First-principles data

## Bi2O10Te3 (#15), biaxially strained by -0.75% in the (001) plane
r2SCAN meta-GGA results
a-axis length: 16.14 Å
unit-cell parameter b: 7.769 Å
unit-cell edge length c: 8.229 Å
D_calc: 6.610 g/cm3
average nearest-neighbor distance: 1.908 Å
shortest Bi nearest-neighbour distance: 2.210 Å

## Ba4CaTe5 (R-3m), -1.5% biaxial strain in the (0001) plane
HSE06 hybrid DFT results
a-axis length: 4.810 Å
unit-cell edge length c: 60.80 Å
D_calc: 5.018 g/cm3
average nearest-neighbor distance: 3.419 Å
shortest Ba nearest-neighbour distance: 3.481 Å
longest Ba–X distance (X = first-shell neighbor): 3.484 Å